{"compound": "SrCuAuGe2", "space_group": "I-4m2", "method": "r²SCAN", "Ge 4p orbital occupancy per atom": 3.4, "DOS-weighted average of E − E_F over occupied Ge 4p states [eV]": -3.07}
{"compound": "Mg3AgZn8", "space_group": "R3m", "method": "r²SCAN", "Ag 4d orbital occupancy per atom": 9.9, "DOS-weighted average of E − E_F over occupied Ag 4d states [eV]": -5.26, "Zn 3d orbital occupancy per atom": 10, "DOS-weighted average of E − E_F over occupied Zn 3d states [eV]": -8.07}
{"compound": "NpAl4", "space_group": "Imma", "method": "r²SCAN", "Np 6d orbital occupancy per atom": 3.1, "DOS-weighted average of E − E_F over occupied Np 6d states [eV]": -2.59, "Np 5f orbital occupancy per atom": 4.0, "DOS-weighted average of E − E_F over occupied Np 5f states [eV]": -1.05, "Al 3p orbital occupancy per atom": 1.9, "DOS-weighted average of E − E_F over occupied Al 3p states [eV]": -3.31}
{"compound": "Li2BaMnV2O8", "space_group": "P-3", "method": "r2SCAN+U", "Ba 5p orbital occupancy per atom": 5.9, "centroid of the occupied Ba 5p PDOS (E_VBM = 0) [eV]": -11.52, "Mn 3d orbital occupancy per atom": 5.1, "centroid of the occupied Mn 3d PDOS (E_VBM = 0) [eV]": -2.13, "V 3d orbital occupancy per atom": 3.0, "centroid of the occupied V 3d PDOS (E_VBM = 0) [eV]": -4.24}
{"compound": "K2UO2S2", "space_group": "C2/m", "method": "r²SCAN", "K 3p orbital occupancy per atom": 6.0, "centroid of the occupied K 3p PDOS (E_VBM = 0) [eV]": -12.37, "U 6d orbital occupancy per atom": 2.3, "centroid of the occupied U 6d PDOS (E_VBM = 0) [eV]": -3.61, "U 5f orbital occupancy per atom": 2.7, "centroid of the occupied U 5f PDOS (E_VBM = 0) [eV]": -2.07}
{"compound": "C15H14FNO2", "space_group": "P-1", "method": "r2SCAN+rVV10", "C 2p orbital occupancy per atom": 2.7, "centroid of the occupied C 2p PDOS (E_VBM = 0) [eV]": -5.10, "H 1s orbital occupancy per atom": 0.6, "centroid of the occupied H 1s PDOS (E_VBM = 0) [eV]": -6.07, "O 2p orbital occupancy per atom": 4.7, "centroid of the occupied O 2p PDOS (E_VBM = 0) [eV]": -3.99}
{"compound": "Ba6AuSe2I3", "space_group": "C2/m", "method": "r2SCAN+rVV10", "I 5p orbital occupancy per atom": 5.7, "DOS-weighted average of E − E_F over occupied I 5p states [eV]": -5.45}
{"compound": "NaSc2I6", "space_group": "P-31c", "method": "r2SCAN+rVV10", "Sc 3d orbital occupancy per atom": 1.8, "I 5p orbital occupancy per atom": 5.4, "centroid of the occupied I 5p PDOS (E_VBM = 0) [eV]": -3.46}